Simulation summary

clean Pt(111) vs. amorphous SiO2 with 4.1 OH/nm², initial uptake of RuO4 with no inhibitor, p_precursor = 10 Pa by transition-state theory on rev-vdW-DF2//r²SCAN+rVV10 (no better than guessing on published processes) (remark: this method missed its lab check on sticking probabilities; first steps on ideal surfaces, not a film's selectivity; one patch of a glass that a learned potential made; the limits are for a further step that takes 1 s or no time; the slab has a lower form; this approach missed its lab check on selectivity; uptake on Pt(111) may be too high) => lower limit of log_10[R_uptake(Pt(111))/R_uptake(SiO2)] at 150 °C 12.2, lower limit of log_10[R_uptake(Pt(111))/R_uptake(SiO2)] at 250 °C 8.8, lower limit of log_10[R_uptake(Pt(111))/R_uptake(SiO2)] at 350 °C 5.4, orders of magnitude by which uptake on Pt(111) is faster than on SiO2 at 150 °C, upper limit 24.7, orders of magnitude by which uptake on Pt(111) is faster than on SiO2 at 250 °C, upper limit 23.1, orders of magnitude by which uptake on Pt(111) is faster than on SiO2 at 350 °C, upper limit 21.9